Calculations on ScTa₃Mn₈ [Cm, #8] with r2SCAN yield a number of 3d electrons per scandium atom in filled states of 2.0, a Sc 3d-band center vs. E_F (occupied states) of -1.85 eV, a number of 5d electrons per tantalum atom in filled states of 4.2, a Ta 5d-band center vs. E_F (occupied states) of -2.07 eV, a number of 3d electrons per manganese atom in filled states of 5.7 and a Mn 3d-band center vs. E_F (occupied states) of -2.75 eV.
Calculations on Lu(NH3)Cl3 [P-1] with r2SCAN+rVV10 yield a number of 5d electrons per lutetium atom in filled states of 1.3, a Lu 5d-band center vs. VBM (occupied states) of -1.84 eV, a number of 4f electrons per lutetium atom in filled states of 14, a Lu 4f-band center vs. VBM (occupied states) of -2.49 eV, a number of 2p electrons per nitrogen atom in filled states of 4.3 and a N 2p-band center vs. VBM (occupied states) of -4.24 eV.
Calculations on Ag₇In₂Sn₂ [C2/m, #12] with r2SCAN yield a number of 5s electrons per tin atom in filled states of 1.7, a Sn 5s-band center vs. E_F (occupied states) of -7.08 eV, a number of 5p electrons per tin atom in filled states of 2.8 and a Sn 5p-band center vs. E_F (occupied states) of -3.06 eV.
With r2SCAN, we obtain for Sr₂Ni₃PdGe₄ [P4̄m2, #115] a number of 4p electrons per germanium atom in filled states of 3.2 and a Ge 4p-band center vs. E_F (occupied states) of -2.99 eV.